DFT results

| formula | symmetry | functional | heat of formation [eV per atom] |
|---|---|---|---|
| Co(OH)F | Pnma | r2SCAN+rVV10 | -1.54 |
| La3AgSiSe7 | P63 | hybrid DFT (HSE06) | -1.65 |